First-principles data

compound  space group  functional  result
AuAsTe  No. 15  r²SCAN+rVV10  volume per atom 25 Å^3/atom
Sc3As2Se  No. 71  r²SCAN  elastic shear modulus 63 GPa; Young's modulus (Y) 152 GPa
Ba2TaMoO6  No. 123  r²SCAN  calculated VBM–CBM gap 0.0 eV
KRuO3  No. 221  r²SCAN  net magnetic moment μ 0.0 μB/atom